BaNiS2O8 (11-1) [C2/m], terminated by half a layer of BaO2, with SO beneath, from the bulk band edges / r2SCAN+U / ionization energy 6.5 eV
TmP5 [P21/m], (010) surface, ending in half a plane of TmP over P, from the bulk band edges / DFT (r2SCAN) (remark: 4f levels left out) / ionization energy 4.9 eV
Ba4FeTaO8 [Cmmm], (111) surface, ending in O over 2 Ba, from the bulk band edges / r2SCAN+U / ionization energy 3.6 eV
Pd2MnZn2O8 (100) [C2/m], Zn-terminated, with 4 O beneath, from the bulk band edges / DFT (r2SCAN) / ionization energy 6.7 eV